At the r²SCAN+rVV10 shifted to the HSE06 gap level, ThPuCl6 (R-3) shows a refractive index at 589 nm (across c) of 1.91 and a refractive index at 589 nm (along c) of 2.15.
At the r²SCAN shifted to the HSE06 gap level, La2Cu2O2SeS (P4mm) shows a refractive index at 589 nm (across c) of 2.71 and a refractive index at 589 nm (along c) of 2.57.
According to r²SCAN+rVV10 shifted to the HSE06 gap, C10H13ClN3O3P (P-1, no. 2) has a refractive index at 589 nm (at 31° from a) of 1.54, a refractive index at 589 nm (at 44° from b) of 1.79 and a refractive index at 589 nm (at 43° from c) of 1.93.
According to r²SCAN+rVV10 shifted to the HSE06 gap, (O2)SnF5 (C2, no. 5) has a refractive index at 589 nm (at 8° from a) of 1.54, a refractive index at 589 nm (along b) of 1.72 and a refractive index at 589 nm (nearly perpendicular to the ab plane) of 2.01.
According to r²SCAN shifted to the HSE06 gap, Na6TlF12 (sodium thallium fluoride) (R-3, no. 148) has a refractive index at 589 nm (across c) of 1.52 and a refractive index at 589 nm (along c) of 1.46.
At the r²SCAN shifted to the HSE06 gap level, KNa4CuO2Se (P4/mmm, no. 123) shows a refractive index at 589 nm (across c) of 1.87 and a refractive index at 589 nm (along c) of 1.92.
At the r²SCAN shifted to the HSE06 gap+SOC level, BaPtH4 (barium platinum hydride) (Immm, no. 71) shows a refractive index at 589 nm (along a) of 2.38, a refractive index at 589 nm (along b) of 2.28 and a refractive index at 589 nm (along c) of 2.17.
According to r²SCAN+rVV10 shifted to the HSE06 gap, CrSbS3 (Pnma) has a refractive index at 589 nm (along a) of 3.66, a refractive index at 589 nm (along b) of 3.77 and a refractive index at 589 nm (along c) of 3.93.
At the r²SCAN+rVV10 shifted to the HSE06 gap level, C7H14ClN10O6Pr (P-1, no. 2) shows a refractive index at 589 nm (at 33° from a) of 1.60, a refractive index at 589 nm (at 44° from b) of 1.75 and a refractive index at 589 nm (at 42° from c) of 1.81.
At the r²SCAN+rVV10 shifted to the HSE06 gap level, LiMnPaSe4 (lithium manganese protactinium selenide) (Imma, no. 74) shows a refractive index at 589 nm (along a) of 3.10, a refractive index at 589 nm (along b) of 3.42 and a refractive index at 589 nm (along c) of 3.34.
At the r²SCAN shifted to the HSE06 gap+SOC level, RbHgIF2 (P21/m, no. 11) shows a refractive index at 589 nm (along b) of 1.73, a refractive index at 589 nm (at 31° from c) of 1.75 and a refractive index at 589 nm (at 24° from a) of 2.04.
According to r²SCAN shifted to the HSE06 gap, Cs3Bi(PO4)2 (P-3m1, no. 164) has a refractive index at 589 nm (across c) of 1.77 and a refractive index at 589 nm (along c) of 1.75.